Computed values

At the hybrid DFT (HSE06) level, Ti at an interstitial site in wurtzite GaN (#186) (charge +1, spin 3/2, about C3v symmetry, nucleus: Ga with 4 N at 1.84 to 2.05 Å and 1 Ti at 2.34 Å, 2.34 Å from the atom with the most spin, mean of 3 alike) (remark: the ground state is unsure) shows a ⁶⁹Ga quadrupole coupling constant of -57.1 MHz, an EFG asymmetry parameter η of 0.06, a net spin within the atom's Voronoi cell of 0.059 electrons, a N_s↑ − N_s↓ in the atom's PAW sphere of 0.009 electrons, a site-projected net spin of p character (PAW sphere) of 0.019 electrons and a d-projected spin magnetization within the atom's PAW sphere of 0.020 electrons.
According to DD-PBE0 on HSE06 geometries, a defect pair of a N atom occupying an O lattice site and a Ga vacancy in β-Ga2O3 (#12) (charge -1, spin 1/2, on the Ga site with 4 O at a mean 1.84 Å and the O site with 3 Ga at a mean 1.87 Å, about C1 symmetry, nucleus: Ga with 3 O at 1.83 to 1.88 Å and 1 N at 1.93 Å, 1.93 Å from the atom with the most spin) (remark: this charge is never the stable one) has a ⁶⁹Ga quadrupole coupling constant of 37.2 MHz and a net spin within the atom's Voronoi cell of 0.005 electrons.
According to DD-PBE0 on HSE06 geometries, a N atom occupying an O lattice site in InGaZnO4 (#10) (Ga and Zn ordered in rows, charge 0, spin 1/2, on the O site with 2 Ga and 2 Zn at a mean 2.03 Å, about Cs symmetry, nucleus: Ga with 4 O at 1.87 to 2.20 Å and 1 N at 1.92 Å, 1.92 Å from the atom with the most spin, mean of 2 alike) (remark: the sign means little, as η is near 1) has a ⁶⁹Ga quadrupole coupling constant of 19.7 MHz.